First-principles data

With r²SCAN+rVV10, we obtain for Si(OEt)4 adsorbed on hydroxylated α-Al2O3(0001), with 15.3 bridging OH per nm² (coverage 0.73 per nm², intact) a surface deformation energy of 0.07 eV, a deformation energy of the adsorbate of 0.10 eV, an interaction energy of the deformed adsorbate and surface of -1.29 eV and an Ec^nl contribution to E_ads of -0.64 eV.
Calculations on MeSH adsorbed on amorphous SiO2 with 4.1 Si-CH3 per nm² (0.69 intact molecules per nm²) with r²SCAN+rVV10 (remark: one small patch, and a learned potential made the glass) yield a surface deformation energy of 0.03 eV, a deformation energy of the adsorbate of 0.00 eV, an interaction energy of the deformed adsorbate and surface of -0.49 eV, an Ec^nl contribution to E_ads of -0.31 eV, a ΔZPE of adsorption of 0.05 eV and a highest adsorbate harmonic frequency of 3158 cm^-1.
Calculations on InMe3 adsorbed on amorphous HfO2 with 6.7 OH per nm² (coverage 0.84 per nm², intact) with r²SCAN+rVV10 (remark: one small patch, and a learned potential made the glass) yield a surface deformation energy of 0.16 eV, a deformation energy of the adsorbate of 0.23 eV, an interaction energy of the deformed adsorbate and surface of -1.61 eV and an Ec^nl contribution to E_ads of -0.47 eV.
With r²SCAN+rVV10, we obtain for MeSO3H adsorbed on hydroxylated anatase TiO2(001), with 4.7 terminal OH per nm² (coverage 0.78 per nm², intact) (remark: the real surface's reconstruction is left out; at best metastable, as a reacted form is lower in r2SCAN+rVV10) a surface deformation energy of 0.39 eV, a deformation energy of the adsorbate of 0.24 eV, an interaction energy of the deformed adsorbate and surface of -1.66 eV and an Ec^nl contribution to E_ads of -0.19 eV.
With r²SCAN+rVV10, we obtain for NEt3 adsorbed on Si(100)-(2×1), with one OH and one H on each dimer, and every OH on the same side of the row (0.85 intact molecules per nm²) a surface deformation energy of 0.32 eV, a deformation energy of the adsorbate of 0.04 eV, an interaction energy of the deformed adsorbate and surface of -1.24 eV and an Ec^nl contribution to E_ads of -0.35 eV.
Calculations on InMe3 adsorbed on β-Si3N4(0001) with 6.0 OH and 6.0 NH per nm² (coverage 0.67 per nm², intact) with r²SCAN+rVV10 (remark: the surface is metastable, as it has a lower form) yield a surface deformation energy of 0.20 eV, a deformation energy of the adsorbate of 0.05 eV, an interaction energy of the deformed adsorbate and surface of -1.06 eV and an Ec^nl contribution to E_ads of -0.33 eV.
With r²SCAN+rVV10, we obtain for SiF₄ adsorbed on Ru(0001)-(2×2)-O with 0.25 ML O in hcp hollows (0.99 intact molecules per nm²) a surface deformation energy of 0.01 eV, a deformation energy of the adsorbate of 0.02 eV, an interaction energy of the deformed adsorbate and surface of -0.49 eV, an Ec^nl contribution to E_ads of -0.26 eV, a ΔZPE of adsorption of 0.01 eV and a highest adsorbate harmonic frequency of 1038 cm^-1.